Calculated properties

formula & space group & system & method & remark & result & experimental value \\
\hline
Nb5Ta & C2/m & - & r²SCAN & - & crystallographic density D_x 9.911 g/cc; ⟨d_NN⟩ 2.849 angstrom; lattice parameter a 10.42 angstrom; lattice parameter b 3.306 angstrom; c-axis length 6.607 angstrom; interaxial angle β in the conventional cell 108.1 ° & - \\
Pd3Zr & Pm-3m & - & r²SCAN & - & crystallographic density D_x 10.66 g/cc; ⟨d_NN⟩ 2.827 angstrom; lattice parameter a 3.998 angstrom; average of the 12 shortest interatomic distances from the Pd site 2.827 angstrom & - \\
ordered SnS0.2Se0.6Te0.2 & R3m & - & GGA-PBEsol & - & crystallographic density D_x 6.175 g/cc; ⟨d_NN⟩ 2.960 angstrom; lattice parameter a 4.228 angstrom; c-axis length 51.58 angstrom; average of the 6 shortest interatomic distances from the Sn site 2.988 angstrom & - \\
MnPd2Pb & Fm-3m & +2.4% biaxial strain in the (001) plane & r²SCAN & - & crystallographic density D_x 11.34 g/cc; ⟨d_NN⟩ 2.830 angstrom; shortest bond length from Pd to its first coordination sphere 2.830 angstrom; maximum first-shell bond length around palladium 2.830 angstrom; out-of-plane strain normal to (001) -3.934 % & - \\
Pt3Ge & I4/mcm & - & r²SCAN & - & crystallographic density D_x 17.88 g/cc; ⟨d_NN⟩ 2.563 angstrom; lattice parameter a 5.532 angstrom; c-axis length 7.986 angstrom; average distance from the Pt site to its first coordination shell 2.832 angstrom & - \\
BaPb3S5SeSr2 & Cm & - & HSE & - & crystallographic density D_x 5.677 g/cc; ⟨d_NN⟩ 2.965 angstrom; lattice parameter a 7.495 angstrom; lattice parameter b 12.98 angstrom; c-axis length 7.488 angstrom; interaxial angle β in the conventional cell 109.6 ° & - \\
InGa3P3Sb & P3m1 & - & r²SCAN & - & crystallographic density D_x 4.721 g/cc; ⟨d_NN⟩ 2.428 angstrom; lattice parameter a 4.045 angstrom; c-axis length 13.37 angstrom; average of the 4 shortest interatomic distances from the P site 2.459 angstrom & - \\
C2HfSi & Pmc2_1 & - & r²SCAN & - & crystallographic density D_x 7.556 g/cc; ⟨d_NN⟩ 1.946 angstrom; lattice parameter a 3.340 angstrom; lattice parameter b 6.154 angstrom; c-axis length 4.932 angstrom; average of the 5 shortest interatomic distances from the Hf site 2.278 angstrom & - \\
1T-nickel ditelluride & P-3m1 & - & r²SCAN & - & crystallographic density D_x 7.461 g/cc; ⟨d_NN⟩ 2.582 angstrom; lattice parameter a 3.861 angstrom; c-axis length 5.411 angstrom; average of the 6 shortest interatomic distances from the Ni site 2.582 angstrom & density = 7.575 g/cm³ (hexagonal, 300 K), a = 3.861, c = 5.297 Å (CdI2 type) \\
NaPS2 & C2/c & - & GGA-PBEsol & - & crystallographic density D_x 2.326 g/cc; ⟨d_NN⟩ 2.307 angstrom; lattice parameter a 7.688 angstrom; lattice parameter b 8.253 angstrom; c-axis length 6.182 angstrom; interaxial angle β in the conventional cell 120.7 ° & - \\
B4MgY & P6/mmm & superlattice period 2 + 2 & r²SCAN & - & crystallographic density D_x 3.993 g/cc; ⟨d_NN⟩ 2.093 angstrom; lattice parameter a 3.191 angstrom; c-axis length 14.75 angstrom; average distance from Y to its 12 nearest neighbors 2.680 angstrom; average distance from Mg to its 12 nearest neighbors 2.535 angstrom & - \\
Fe3Rh & Pm-3m & - & r²SCAN & not the ground state & crystallographic density D_x 8.680 g/cc; ⟨d_NN⟩ 2.635 angstrom; lattice parameter a 3.726 angstrom; average of the 12 shortest interatomic distances from the Fe site 2.635 angstrom & - \\